BEEF-vdW run on TiMnFeAl [F-43m] (remark: doubtful) finished: net moment = 0.51 μB/atom
HSE06 hybrid DFT run on MnFeAl2(110) slab [Fm-3m], 8.2 Å film finished: net moment = 1.51 μB/atom
r2SCAN meta-GGA run on NiCu3Al [R3m], (11-20) surface, 9.1 Å film finished: net moment = 0.09 μB/atom
HSE06 hybrid DFT run on Ca4FeO5(100) slab [I4/m], 11.0 Å film finished: net moment = 0.40 μB/atom